DFT results

At the r²SCAN+rVV10 level, an inhibitor layer of benzaldehyde (bound by benzaldehyde → benzaldehyde*) on non-crystalline HfO₂ with 6.7 surface OH groups per square nanometer (cell footprint 1.19 nm²) (remark: this method missed its lab check on layers' densities and losses; one more molecule would fit; one patch of a glass that a learned potential made; this layer may not form) shows a θ_sat, until sites run out or further molecules gain over 0.5 eV less than the first of 0.8 molecules per nm².
At the rev-vdW-DF2//r²SCAN+rVV10 level, an inhibitor layer of aniline (bound by aniline + OH* → C6H6N* + H2O) on hydroxylated hexagonal La2O3(0001), with 10.0 OH per nm² (1.20 nm² cell) (remark: r2SCAN+rVV10 missed its lab check on layers' densities and losses; sensitive to the site; the full layer is unfavourable at 200 °C and 100 Pa; the slab has a lower form) shows a θ_sat, until sites run out or further molecules gain over 0.6 eV less than the first of 3.3 molecules per nm².
At the rev-vdW-DF2//r²SCAN+rVV10 level, an inhibitor layer of acetylacetone (enol) (bound by Hacac → C5H7O2* + H*) on amorphous WO3 with 4.1 OH per nm² (a model of tungsten's native oxide) (1.46 nm² cell) (remark: r2SCAN+rVV10 missed its lab check on layers' densities and losses; one more molecule would fit; one patch of a glass that a learned potential made; this layer may not form) shows a θ_sat, until sites run out or further molecules gain over 0.5 eV less than the first of 0.7 molecules per nm².
At the optB88-vdW//r²SCAN+rVV10 level, an inhibitor layer of butylsilane (bound by SiH3(nBu) → SiC4H11* + ½ H2) on pristine W(110) (cell footprint 1.48 nm²) (remark: r2SCAN+rVV10 missed its lab check on layers' densities and losses; a denser layer of further products may form) shows a θ_sat, until sites run out or further molecules gain over 2.0 eV less than the first of 4.7 molecules per nm².
At the r²SCAN+rVV10 level, an inhibitor layer of pentanenitrile (bound by BuCN → C5H8N* + ½ H2) on bare TiN(100) (1.78 nm² cell) (remark: this method missed its lab check on layers' densities and losses) shows a θ_sat, until sites run out or further molecules gain over 0.5 eV less than the first of 2.8 molecules per nm².
At the optB88-vdW//r²SCAN+rVV10 level, an inhibitor layer of octylphosphonic acid (bound by OctPO3H2 → PC8H18O3* + ½ H2) on pristine Mo(110) (cell footprint 1.54 nm²) (remark: r2SCAN+rVV10 missed its lab check on layers' densities and losses) shows a θ_sat, until sites run out or further molecules gain over 2.0 eV less than the first of 5.9 molecules per nm².
According to optB88-vdW//r²SCAN+rVV10, an inhibitor layer of butyl(dimethylamino)dimethylsilane (bound by SiMe2(nBu)(NMe2) → SiC8H20N* + ½ H2) on pristine Ru(0001) (cell footprint 1.57 nm²) (remark: r2SCAN+rVV10 missed its lab check on layers' densities and losses) has a θ_sat, until sites run out or further molecules gain over 1.4 eV less than the first of 1.9 molecules per nm².
According to rev-vdW-DF2//r²SCAN+rVV10, an inhibitor layer of 1,3-dimethylimidazol-2-ylidene (bound by IMe → IMe*) on amorphous Al2O3 with 7.2 OH per nm² (1.11 nm² cell) (remark: r2SCAN+rVV10 missed its lab check on layers' densities and losses; one more molecule would fit; one patch of a glass that a learned potential made; the slab has a lower form) has a θ_sat, until sites run out or further molecules gain over 0.5 eV less than the first of 0.9 molecules per nm².
At the HSE06-D3(BJ)//r²SCAN+rVV10 level, an inhibitor layer of phenylphosphonic acid (bound by PhPO3H2 + OH* → PC6H6O3* + H2O) on methylated amorphous SiO2 (a model of SiOCH), with 2.8 Si-CH3 and 1.4 OH per nm² (1.45 nm² cell) (remark: r2SCAN+rVV10 missed its lab check on layers' densities and losses; another form might fill its gaps; one patch of a glass that a learned potential made; the slab may have a lower form; this layer may not form) shows a θ_sat, until sites run out or further molecules gain over 0.6 eV less than the first of 0.7 molecules per nm².
At the optB88-vdW//r²SCAN+rVV10 level, an inhibitor layer of ethanol (bound by EtOH + OH* → C2H5O* + H2O) on non-crystalline TiO₂ with 4.1 surface OH groups per square nanometer (cell footprint 1.46 nm²) (remark: r2SCAN+rVV10 missed its lab check on layers' densities and losses; one patch of a glass that a learned potential made; sensitive to the site) shows a θ_sat, until sites run out or further molecules gain over 0.6 eV less than the first of 4.1 molecules per nm².
At the HSE06-D3(BJ)//r²SCAN+rVV10 level, an inhibitor layer of benzenethiol (bound by PhSH + NH2* → C6H5S* + NH3) on a-Si₃N₄ slab terminated by NH₂ (4.3 nm⁻²) and NH (4.3 nm⁻²) (cell footprint 1.16 nm²) (remark: r2SCAN+rVV10 missed its lab check on layers' densities and losses; one patch of a glass that a learned potential made; the slab has a lower form; this layer may not form) shows a θ_sat, until sites run out or further molecules gain over 0.6 eV less than the first of 3.4 molecules per nm².
At the r²SCAN+rVV10 level, an inhibitor layer of butanoic acid (bound by nPrCOOH → C4H7O2* + ½ H2) on pristine Cu(111) (cell footprint 1.48 nm²) (remark: this method missed its lab check on layers' densities and losses) shows a θ_sat, until sites run out or further molecules gain over 0.6 eV less than the first of 6.1 molecules per nm².
According to rev-vdW-DF2//r²SCAN+rVV10, an inhibitor layer of acetic acid (bound by AcOH + OH* → C2H3O2* + H2O) on disordered RuO2 layer on Ru(0001), with 3.8 OH per nm² (a model of ruthenium's native oxide) (1.57 nm² cell) (remark: r2SCAN+rVV10 missed its lab check on layers' densities and losses; its electronic state is in doubt; one patch of a glass that a learned potential made; sensitive to the site) has a θ_sat, until sites run out or further molecules gain over 1.6 eV less than the first of 3.8 molecules per nm².
According to rev-vdW-DF2//r²SCAN+rVV10, an inhibitor layer of butylphosphonic acid (bound by BuPO3H2 → PC4H10O3* + ½ H2) on pristine Pt(111) (cell footprint 1.67 nm²) (remark: r2SCAN+rVV10 missed its lab check on layers' densities and losses; the full layer is bonded otherwise than a lone molecule) has a θ_sat, until sites run out or further molecules gain over 0.6 eV less than the first of 4.8 molecules per nm².
At the r²SCAN+rVV10 level, an inhibitor layer of butanethiol (bound by BuSH + OH* → C4H9S* + H2O) on Si(100)-2×1 fully covered by H–Si–Si–OH dimers with the same orientation along the row (cell footprint 1.18 nm²) (remark: this method missed its lab check on layers' densities and losses; this layer may not form) shows a θ_sat, until sites run out or further molecules gain over 0.5 eV less than the first of 3.4 molecules per nm².
At the rev-vdW-DF2//r²SCAN+rVV10 level, an inhibitor layer of 3-hexyne (bound by hexyne → C6H9* + H*) on bare C54-TiSi2(001) (1.57 nm² cell) (remark: r2SCAN+rVV10 missed its lab check on layers' densities and losses; the slab has a lower form) shows a θ_sat, until sites run out or further molecules gain over 1.9 eV less than the first of 2.6 molecules per nm².
At the HSE06-D3(BJ)//r²SCAN+rVV10 level, an inhibitor layer of bis(dimethylamino)dimethylsilane (bound by SiMe2(NMe2)2 + H* → SiC4H12N* + C2H7N) on non-crystalline Ta₂O₅ with 4.7 surface OH groups per square nanometer (cell footprint 1.27 nm²) (remark: r2SCAN+rVV10 missed its lab check on layers' densities and losses; one patch of a glass that a learned potential made; the slab has a lower form) shows a θ_sat, until sites run out or further molecules gain over 1.0 eV less than the first of 3.1 molecules per nm².
According to rev-vdW-DF2//r²SCAN+rVV10, an inhibitor layer of (dimethylamino)trimethylsilane (bound by SiMe3(NMe2) + H* → SiC3H9* + C2H7N) on hydroxylated rutile SnO2(110), with 4.7 terminal OH and 4.7 bridging OH per nm² (1.29 nm² cell) (remark: r2SCAN+rVV10 missed its lab check on layers' densities and losses; this layer may not form) has a θ_sat, until sites run out or further molecules gain over 0.5 eV less than the first of 2.3 molecules per nm².
According to r²SCAN+rVV10, an inhibitor layer of butylphosphonic acid (bound by BuPO3H2 → PC4H10O3* + H*) on AlN(0001), with NH2 on three in four of the top Al atoms and NH3 on the rest (1.00 nm² cell) (remark: this method missed its lab check on layers' densities and losses; the polar slab has an unscreened field; this layer may not form) has a θ_sat, until sites run out or further molecules gain over 0.5 eV less than the first of 4.0 molecules per nm².
According to r²SCAN+rVV10, an inhibitor layer of acetic acid (bound by AcOH + OH* → C2H3O2* + H2O) on hydroxylated monoclinic ZrO2(-111), with 4.5 bridging OH per nm² (1.33 nm² cell) (remark: this method missed its lab check on layers' densities and losses) has a θ_sat, until sites run out or further molecules gain over 1.0 eV less than the first of 4.5 molecules per nm².